Computed values

With RPA@r2SCAN, we obtain for TaNbPd$_2$ in P4/mmm an energy of mixing from NbPd and TaPd in the P4/mmm structure of -17.06 meV/atom.